Calculated properties

compound & case & method & remark & log10 uptake rate on Cu(111) minus log10 uptake rate on SiO$_{2}$ at 250 °C & log10 uptake rate on Cu(111) minus log10 uptake rate on SiO$_{2}$ at 350 °C \\
\hline
bare Cu(111) versus amorphous SiO2 with 4.1 OH per nm² & initial uptake of tetrakis(dimethylamido)hafnium after the inhibitor 1,3-dimethylimidazol-2-ylidene (100 Pa; a full layer wherever it stays), precursor at 10 Pa & transition-state theory on optB88-vdW//r2SCAN+rVV10 (no better than guessing on published processes) & r2SCAN+rVV10 missed its lab check on sticking probabilities; first steps on ideal surfaces, not a film's selectivity; one patch of a glass that a learned potential made; the slab has a lower form; this approach missed its lab check on selectivity; uptake on Cu(111) is rough; uptake on SiO2 is rough & -19.2 & -16.1 \\